DFT results

[G0W0 from r2SCAN] BiSiAsO₅ in P1̄: calculated excess of the least direct gap over the band gap by G0W0, before the exciton = 0.03 eV
[G0W0 from r2SCAN] Ca₃PbS₄ in Cmmm: calculated excess of the least direct gap over the band gap by G0W0, before the exciton = 0.09 eV